[MoO₂(OH)₂(H₂O)](aq) (singlet trigonal-bipyramidal complex) was studied in B3LYP-D4/C-PCM with 12 explicit outer waters, where its mean Mo–O(oxido) bond length equals 1.708 Å, its mean Mo–OH bond distance equals 1.882 Å, its ⟨r(Mo–OH2)⟩ equals 2.468 Å, its average number of hydrogen bonds donated to outer-sphere water molecules equals 4 and its average number of HBs accepted from the outer solvating waters equals 5.

aqueous [MoO3(OH)]⁻ (tetrahedral, singlet) was studied in B3LYP-D4/C-PCM with 12 explicit outer waters, where its mean Mo–O(oxido) bond length equals 1.745 Å, its mean Mo–OH bond distance equals 1.869 Å, its average number of hydrogen bonds donated to outer-sphere water molecules equals 1 and its average number of HBs accepted from the outer solvating waters equals 6.3.

aqueous [MoO(OH)5]²⁻ (octahedral, doublet) was studied in B3LYP-D4/C-PCM with 12 explicit outer waters, where its mean Mo–O(oxido) bond length equals 1.708 Å, its mean Mo–OH bond distance equals 2.070 Å, its average number of hydrogen bonds donated to outer-sphere water molecules equals 3.5 and its average number of HBs accepted from the outer solvating waters equals 9.